The (010) facet of lisiguangite (BiCuPtS3) (outermost layer BiCuPtS3, subsurface BiCuPtS3, from the bulk band edges) was studied in hybrid DFT (HSE06), where its VBM depth below vacuum equals 5.7 eV.